formula; space group; case; functional; remark; surface energy γ [J m⁻²]
CrTiCN; P4/mmm; (110) surface, 4.2 Å film; MACE-MPA-0 (machine-learned potential); -; 1.5
AuSbTe2(11-20) surface; R3m, no. 160; film 8.3 angstroms in thickness; PBE+D3(BJ); doubtful: it includes the strain energy of another functional's geometry; 0.7
L10 NiCu(110) surface; -; film 10.5 angstroms in thickness; DFT-PBEsol; -; 2.3
MoNiSi(110) surface; F-43m, no. 216; film 4.0 angstroms in thickness; PET-OMat-S (machine-learned potential); -; 1.6